Simulation summary

PBEsol + Landauer transport predicts that Mn at the Σ5 (210)[001] symmetric tilt grain boundary in fcc Rh (substituting for Rh, 3.1 solute atoms per nm²) (remark: the same calculation in r2SCAN missed its lab check on pure metals' clean boundaries; what a magnetic solute adds depends strongly on the functional; may not be converged) has a spin-up channel area-specific resistance of 0.772 fΩ m² and a spin-down specific resistance of 0.898 fΩ m².